Computed values

crystal, space group, system, theory, remark, result
β-Si₃N₄(0001) surface with 6.0 NH₂ and 6.0 NH groups per nm², -, "Si atom (in C4H12N2Si; bonded to H and 2 N, and to N of the surface) of the adsorbed product of the step N-SiH(NMe2)2* + H → N-SiH(NMe2)(NMeCH2)* + H2 (earlier: SiH(NMe2)3 binds at N-H and loses NMe2 as HNMe2), at a coverage of 0.67/nm²", r²SCAN+rVV10, the product may have lower forms, bond length Si-H 1.49 Å; shortest bond length Si-N 1.71 Å; longest bond length Si-N 1.75 Å; bond length Si-N (to the surface) 1.70 Å; height above the adsorbate-free surface's top heavy atom 1.6 Å
"Al(CH₃)₂Cl* ⟶ Al(CH₃)₂* + Cl* on a 10.0 nm⁻² Cl-precovered, Al-terminated Al₃Ti(110) surface", -, in-plane cell area 1.4 nm², harmonic transition-state theory on r²SCAN+rVV10//rev-vdW-DF2, "the same calculation in rev-vdW-DF2 missed its lab check on clean surfaces' barriers; the surface itself rearranges; the layer rearranges into a lower form than its reference; an adsorbed state may be short-lived; counts from the reactant's rearranged layer; may include a further rebuilding of the surface; may be too fast, as any rise to the separated fragments isn't counted; the reactant is unbound in this method, so this means little", log10 of the forward rate constant in s⁻¹ (200 °C) 11.4; log10 of the forward rate constant in s⁻¹ (300 °C) 11.6; log10 of the forward rate constant in s⁻¹ (400 °C) 11.8
clean NiAl(110) slab, -, "surface Al atom (bonded to 6 Ni and 2 Al, and to Cl of the adsorbate; 0.1 Å above the adsorbate-free surface's top heavy atom) beside intact adsorbed WOCl4, at a coverage of 1.08/nm²", r²SCAN+rVV10, "partly dissociated, with a bond stretched by over 18%", shortest bond length Al-Ni 2.49 Å; longest bond length Al-Ni 2.63 Å; shortest bond length Al-Al 2.88 Å; longest bond length Al-Al 2.90 Å; bond length Al-Cl (to the adsorbate) 2.27 Å
aqueous cleavage of the Si-O bond of Si(CH3)2-O in the ring Si(CH3)2O(SiH2O)3 (a cluster model of a low-k organosilicate) by acid hydrolysis with H3O⁺, -, "1 M etchant, 3 more waters treated explicitly, associative channel", PBE0-D3(BJ)/SMD//B3LYP-D4, "this method missed its lab check; in ωB97M-V/SMD it lies below a neighboring minimum, so is no barrier from that side; probably too high, as the hydronium must stay beside the bond", "Gibbs energy of the second transition state relative to the separated reactants (Si-O breaks and H transfer, 25 °C) 102.3 kJ/mol"
indium gallium zinc oxide (ZnInGaO₄), R3m, "P at the Zn position, modeled as ordered, q = +3 defects at 1E20/cm³, no phonon scattering by electrons or holes", r²SCAN + T-matrix and Boltzmann transport, "this method missed its lab check on dopants that give free carriers; the real, disordered material conducts heat much less well", mean phonon-defect scattering rate from the mass change alone (1.5 THz) 0.14 ns⁻¹
reaction Ru(cymene)(chd)* + O* → Ru(cymene)* + cyclo[CH(O)CH2CH2CHCHCH]* on Ru(0001) precovered with 7.5 O per nm², -, "1.59 nm² cell, chd: 1,3-cyclohexadiene, cymene: p-cymene", harmonic transition-state theory on r²SCAN+rVV10//rev-vdW-DF2, "the same calculation in rev-vdW-DF2 missed its lab check on clean surfaces' barriers; includes a transfer of charge that depends on the cell, and is probably overstated; the path may rise further; only an estimate, as no saddle converged; may be too fast, as any rise to the separated fragments isn't counted", "log10 of the forward rate constant in s⁻¹ (200 °C, per site at unit coverages) -2.1; log10 of the forward rate constant in s⁻¹ (300 °C, per site at unit coverages) 0.6; log10 of the forward rate constant in s⁻¹ (400 °C, per site at unit coverages) 2.4"
an O vacancy near the interface of Al2O3 on In0.5Ga0.5As(110), -, "2.3 Å into the amorphous Al2O3 from interface 1, the upper (110) face of In0.5Ga0.5As against Al2O3, total charge +1, reaction: H in the O vacancy → the vacancy + H on a nearby anion", r²SCAN + harmonic transition-state theory, one path at one site in one model; only H's modes are counted; no tunnelling; not checked against measurements, "kinetic isotope effect on the forward rate, hydrogen over deuterium (at 125 °C) 1.8; kinetic isotope effect on the forward rate, hydrogen over deuterium (at 400 °C) 1.6; kinetic isotope effect on the reverse rate, hydrogen over deuterium (at 125 °C) 4.4; kinetic isotope effect on the reverse rate, hydrogen over deuterium (at 400 °C) 2.6"
dinickel silicide (Ni₂Si), Pnma, "Zr at the Si position, chemical potentials bounded by the elemental phases or spontaneous vacancy formation, competing compounds not considered", r2SCAN, not checked against measurements, "solution energy (Ni-rich, Zr from bulk Zr) -0.28 eV; solution energy (Si-rich, Zr from bulk Zr) 1.30 eV"